When B20 RuGe [P2₁3] (-0.5% strain applied along the [110] axis) is calculated with PBEsol (remark: without LO-TO splitting), the highest phonon wavenumber at q = 0 (without LO–TO splitting) is 302 1/cm.
We ran PET-OMat-S (machine-learned potential) on TiVSi [P4/nmm] (remark: without LO-TO splitting) and found that its highest phonon wavenumber at q = 0 (without LO–TO splitting) is 395 1/cm.
When Al₃AsSb₂ [I4̄m2] is calculated with optB86b-vdW (remark: without LO-TO splitting), the highest phonon wavenumber at q = 0 (without LO–TO splitting) is 347 1/cm.
When TaNb3Mo4 [Pmm2] is calculated with PET-OMAD-S (machine-learned potential) (remark: without LO-TO splitting), the highest phonon wavenumber at q = 0 (without LO–TO splitting) is 283 1/cm.
We ran PET-OMat-S (machine-learned potential) on Sc₂HgSe₂Te₂ [C2] (at the lattice parameters of HgGa₂Se₂Te₂) (remark: without LO-TO splitting) and found that its highest phonon wavenumber at q = 0 (without LO–TO splitting) is 291 1/cm.
When TeF₆ [Im3̄m] (P = 8 GPa) is calculated with rVV10 (remark: without LO-TO splitting), the highest phonon wavenumber at q = 0 (without LO–TO splitting) is 727 1/cm.
When Al₃PtRu₂ [Cmmm] is calculated with HSE06 (remark: without LO-TO splitting), the highest phonon wavenumber at q = 0 (without LO–TO splitting) is 355 1/cm.
When InCaO₆I [P312] is calculated with B3LYP (remark: without LO-TO splitting), the highest phonon wavenumber at q = 0 (without LO–TO splitting) is 688 1/cm.
We ran MACE-MPA-0 (machine-learned potential) on HgCd₂STe₂ [Imm2] (remark: without LO-TO splitting) and found that its highest phonon wavenumber at q = 0 (without LO–TO splitting) is 212 1/cm.
When Nb3Rh [Pm-3n] is calculated with HSE12+SOC (remark: without LO-TO splitting), the highest phonon wavenumber at q = 0 (without LO–TO splitting) is 332 1/cm.
We ran PET-OMAD-S (machine-learned potential) on Al₂Ga₃N₄P [R3m] (+0.5% (101̄0) biaxial strain) (remark: without LO-TO splitting) and found that its highest phonon wavenumber at q = 0 (without LO–TO splitting) is 733 1/cm.
We ran GFN1-xTB (tight binding) on Ga₂In₂As₃Sb [P3m1] (+1% (0001) biaxial strain) (remark: without LO-TO splitting) and found that its highest phonon wavenumber at q = 0 (without LO–TO splitting) is 243 1/cm.
When Zr₃S₃SeTe₂ [Cm] is calculated with r2SCAN+D3(BJ) (remark: without LO-TO splitting), the highest phonon wavenumber at q = 0 (without LO–TO splitting) is 335 1/cm.
We ran PET-OMat-S (machine-learned potential) on Ir₂BaAs₂ [I4/mmm] (remark: without LO-TO splitting) and found that its highest phonon wavenumber at q = 0 (without LO–TO splitting) is 247 1/cm.
When Cr₃Ta₄ [I4/mmm] is calculated with PBEsol (remark: without LO-TO splitting), the highest phonon wavenumber at q = 0 (without LO–TO splitting) is 282 1/cm.
When AlHf4N4 [I4/m] is calculated with r2SCAN (remark: without LO-TO splitting), the highest phonon wavenumber at q = 0 (without LO–TO splitting) is 551 1/cm.